First-principles data

r2SCAN+rVV10 gives Dy6H8S5 (space group R-3m, rhombohedral) (remark: 4f levels left out) a computed EP at the smallest direct gap of 0.00 eV.
r2SCAN+U predicts that perovskite MnVO3 has a computed EP at the smallest direct gap of 0.08 eV, a computed absorption onset offset E_onset − Eg of 0.10 eV, a Δn at 589 nm of 0.762 and an index of refraction n for 589 nm light of 3.17.